First-principles data

Pt(111) clean surface, reaction N2H4 → NH2* + NH2* (dissociative adsorption), 1.07 nm² cell | r²SCAN+rVV10 (remark: a structure isn't fully relaxed) | Bader charge of the reacting Pt atom at the transition state 0.23 e